First-principles data

compound  system  method  remark  result
bilayer of GaSe-type Ga2SSe (S-Ga-Ga-Se from the bottom) on H-MoTe2 midway between AbA BaaB and AbA CbbC stacking  sites labeled bottom to top, uppercase for anions and lowercase for cations, strained to the same lattice parameter  HSE06-D3(BJ) on r2SCAN+rVV10 geometries  not checked against measurements  ΔV (top vacuum − bottom vacuum) 247.6 mV
subsurface N_i in Rh(100)  N adlayer at 10.4 at./nm² (6 at./cell), most weakly held atom buried at its energetically preferred site no more than 2.15 Å down, rest of the layer still on the surface  r2SCAN+rVV10 on rescaled rev-vdW-DF2 geometries  the same calculation in rev-vdW-DF2 missed its lab check on pure metals; a whole plane shifted sideways, so it may depend on the slab's size; metastable, as a structure with one of the layer's atoms under the surface lies lower; reference state: metastable, as a structure with two adatoms bonded lies lower  energy relative to adsorbed N 0.24 eV
CH2CCH2 adsorbed on an IrSi(011) slab (axes b < a < c), Si-terminated and precovered with 16.5 Si per nm²  periodic surface cell of 1.57 square nanometres  rev-vdW-DF2  the surface itself rearranges  q_ads (Bader) -1.28 e; change in work function due to adsorption -0.28 eV; top harmonic vibrational frequency of the adsorbed species 3091 cm⁻¹
OH-terminated α-cristobalite SiO2(101) with 4.9 OH nm⁻² as single silanols  reaction O-TiBr3* + H2O → O-TiBr2(OH)* + HBr (co-reactant's ligand exchange; following O-H* + TiBr4 → O-TiBr3* + HBr; the grafted Ti is bonded to one O of the surface), computational cell spanning 1.63 nm^2  r2SCAN+rVV10  so low a frequency is only rough  lower bound on the magnitude of the unstable-mode frequency at the transition state 72 cm⁻¹
(110) surface of NiAl, initially bare, with 4.3 chlorine atoms added per square nanometer  recoil ejection of Al from the surface, kick along the outward normal to the Al atom, which has 6 Al-Ni, 4 Al-Al and 1 Al-Cl bonds to the surface and lies 1.92 Å below the highest atom, 0.92 nm² cell at 0 K  r2SCAN+rVV10 on r2SCAN geometries  not checked against measurements  E_removal (neutral Al to infinite separation, unrelaxed) 6.06 eV
Cl solute at the (11-23)[1-100] symmetrical tilt grain boundary in hcp Ru  Ru substitutional site, 0.4 Å off the boundary plane, 1 solute/0.83 nm²  r2SCAN  this method missed its lab check  solute segregation energy, referenced to a substitutional site in bulk Ru (negative values favour segregation) -2.21 eV
reaction SiH3CH3* → SiH2CH3* + H* on Ru/Si-terminated CsCl-type RuSi(110) precovered with 14.4 Si per nm²  periodic surface cell of 0.97 square nanometres  RPBE//rev-vdW-DF2  the surface itself rearranges  reverse barrier height, E_b,rev, from products at infinite separation on the surface 1.32 eV
Pca2_1 Hf0.5Zr0.5O2 (100) slab in vacuum (6 cation layers)  polar axis c, Hf and Zr in alternate planes, 1×2 cell, bare, doped with 1 Ce for Hf per 51 Å² cell, dopants in the outermost cation layer at the face with the lower vacuum level before doping  LDA on r2SCAN+rVV10 geometries  not checked against measurements; the doped film is only metastable; includes a lasting rearrangement of the host  ΔE_sol per Ce, C1 CeO2 → m-HfO2 -0.456 eV per Ce; vacuum-level offset relative to its undoped value (high-E_vac face minus low-E_vac face, labelled prior to doping) 0.36 eV
rutile-type TiO2–ZrO2 superlattice with (101) interfaces  3 + 1 cation planes per period, cell relaxed to zero stress, P21/c  r2SCAN+rVV10  not checked against measurements; the rutile cell can't hold a distortion that may lower it  effective CN of Zr atoms 6; maximum deviation of zirconium from its ideal crystallographic position 0.00 Å; maximum deviation of oxygen from its ideal crystallographic position 0.17 Å
RuCl adsorbed on the Al/Ru-terminated RuAl(110) surface  -  rev-vdW-DF2  -  q_ads (Bader) -0.82 e; ΔΦ_ads at an area of 1.01 nm² per adsorbate 0.61 eV; top harmonic vibrational frequency of the adsorbed species 389 cm⁻¹
rhombohedral barium metatitanate  substitutional Si on the Ti site (Si_Ti), Δμ_i = 0 for all elements, relative to the elemental phases  r2SCAN with HSE06 band edges  not checked against measurements  defect formation energy E^f for a mid-gap Fermi level 2.73 eV; equilibrium charge state for a mid-gap Fermi level 0.00 e
TiBr4 on I-covered, Si-terminated TiSi2(111) (C54 phase, I coverage 5.9 nm⁻²)  periodic surface cell of 1.36 square nanometres  rev-vdW-DF2  the layer has a lower arrangement that the search missed  q_ads (Bader) -0.07 e; change in work function due to adsorption 0.04 eV; top harmonic vibrational frequency of the adsorbed species 381 cm⁻¹